DFT results

Formula  Symmetry  Theory  Remark  Mixing enthalpy with respect to Pm-3m BaTe and Pm-3m BaSe [meV atom⁻¹]
ordered BaTe<sub>0.25</sub>Se<sub>0.75</sub>  Im-3m  RPA@r²SCAN  doubtful: the cell and its end members may not have kept one structure  26.01
ordered BaTe<sub>0.5</sub>Se<sub>0.5</sub>  P4/mmm  WC  doubtful: it includes the strain energy of another functional's geometry  33.73
ordered BaTe<sub>0.75</sub>Se<sub>0.25</sub>  Im-3m  MS-PBEl  doubtful: the cell and its end members may not have kept one structure  22.47